First-principles data

| formula | space group | case | functional | remark | result |
|---|---|---|---|---|---|
| bare NiSi(010), in the setting Pnma, whose b is the shortest axis | - | Cl atom (bonded to Ta, and to Si of the surface) of intact adsorbed TaCl5, coverage 0.89 per nm² | RPBE ΔSCF on r2SCAN+rVV10 geometries | its lab check passed, but had no case like this; the thin slab distorts; the surface is metastable, as it has a lower form; at best metastable, as a reacted form is lower | Cl 2p3/2 core-level binding energy relative to E_F (calibrated against one experimental peak) 199.39 eV |
| Ni | Fm-3m, #225 | Cd at a substitutional site (CdNi) | RPBE | this method missed its lab check | V_rel 8.8 Å³; biaxial strain coefficient of the formation energy, (111) plane, tensile strain positive -140 meV/%; strain derivative of the defect formation energy under uniaxial tension along [100] -28 meV/% |
| polar orthorhombic Hf₀.₅Zr₀.₅O₂ (space group Pca2₁) | - | (111)-oriented film at 0% epitaxial strain, biaxial, one Hf₁₆Zr₁₆O₆₄ special quasirandom structure, uniform switching through the t-phase | r2SCAN+rVV10 | this method missed its lab check; real films switch at far lower fields | theoretical intrinsic coercivity from the steepest slope of the polarization-reversal path, forward 15.0 MV/cm; backward intrinsic coercive field (maximum-slope estimate from the switching path) 15.2 MV/cm |
| gas-phase reaction HfCpCl3 + cyclo[OSiH2OSiH2OSiH2] → Hf(OSiH2OSiH2OSiH2Cl)CpCl2 | - | second reactant: a molecular model of a siloxane ring of three Si; surface modeled: silica | r2SCAN-D4//ωB97X-D3(BJ) | not checked against measurements | Δ_rH(298 K) -16.3 kJ/mol |